According to r2SCAN meta-GGA, AlInTi4C2 (P-6m2) has a partial DOS of Ti 3d states at E_F per eV and Ti atom of 0.49, a partial DOS of In 5s states at E_F per eV and In atom of 0.031, a partial DOS of In 5p states at E_F per eV and In atom of 0.11, a partial DOS of Al 3p states at E_F per eV and Al atom of 0.11 and a partial DOS of C 2p states at E_F per eV and C atom of 0.022. At the r2SCAN meta-GGA level, CuPd3La2As4 (P-4m2) shows a partial DOS of La 5d states at E_F per eV and La atom of 0.30, a partial DOS of La 4f states at E_F per eV and La atom of 0.094, a partial DOS of Pd 4d states at E_F per eV and Pd atom of 0.24, a partial DOS of Cu 3d states at E_F per eV and Cu atom of 0.11, a partial DOS of As 4s states at E_F per eV and As atom of 0.027 and a partial DOS of As 4p states at E_F per eV and As atom of 0.29. At the r2SCAN meta-GGA level, Mg2AgAuGa (P21/m) shows a partial DOS of Ag 4d states at E_F per eV and Ag atom of 0.033, a partial DOS of Au 5d states at E_F per eV and Au atom of 0.061, a partial DOS of Ga 4s states at E_F per eV and Ga atom of 0.060 and a partial DOS of Ga 4p states at E_F per eV and Ga atom of 0.43. According to r2SCAN meta-GGA, Ir6Co5V (Immm) has a partial DOS of V 3d states at E_F per eV and V atom of 0.59, a partial DOS of Co 3d states at E_F per eV and Co atom of 0.70 and a partial DOS of Ir 5d states at E_F per eV and Ir atom of 0.70. At the r2SCAN meta-GGA level, Pt5Rh2 (C2/m) shows a partial DOS of Rh 4d states at E_F per eV and Rh atom of 1.50 and a partial DOS of Pt 5d states at E_F per eV and Pt atom of 1.05. According to r2SCAN meta-GGA, In9Co2K (P6/mmm) has a partial DOS of Co 3d states at E_F per eV and Co atom of 0.58, a partial DOS of In 5s states at E_F per eV and In atom of 0.025 and a partial DOS of In 5p states at E_F per eV and In atom of 0.14. At the r2SCAN meta-GGA level, Ta2Mn3Ge (P63/mmc) shows a partial DOS of Ta 5d states at E_F per eV and Ta atom of 0.68, a partial DOS of Mn 3d states at E_F per eV and Mn atom of 0.79, a partial DOS of Ge 4s states at E_F per eV and Ge atom of 0.043 and a partial DOS of Ge 4p states at E_F per eV and Ge atom of 0.21. According to r²SCAN+rVV10, SnLa2Te (C2/c) has a partial DOS of La 5d states at E_F per eV and La atom of 0.15, a partial DOS of La 4f states at E_F per eV and La atom of 0.037, a partial DOS of Sn 5s states at E_F per eV and Sn atom of 0.001, a partial DOS of Sn 5p states at E_F per eV and Sn atom of 0.27, a partial DOS of Te 5s states at E_F per eV and Te atom of 0.001 and a partial DOS of Te 5p states at E_F per eV and Te atom of 0.041.